First-principles data

Calculations on RbLiZnS<sub>2</sub> (I-4m2, No. 119) with PBEsol yield a theoretical E<sub>gap</sub> of 2.54 eV.

Calculations on FeGaIr<sub>2</sub>PdTi<sub>2</sub>Zn (I2<sub>1</sub>2<sub>1</sub>2<sub>1</sub>) (under uniaxial strain of +1.2% in the [100] direction) with vdW-DF2 yield a total magnetic moment per atom of 0.03 Bohr magnetons per atom.